AlAs (F-43m), As substituting for Al at the As-core 60° perfect dislocation, Burgers vector 1/2⟨110⟩, line along ⟨110⟩, glide plane (111), core structure: glide set, with a 5/7 ring and a single period, one defect per 16.1 Å of line by r2SCAN (remark: not checked against measurements; includes the potential of a charged line, which depends on the cell) → charge transition level ε(+2/0) at the dislocation core, relative to the bulk VBM 0.80 eV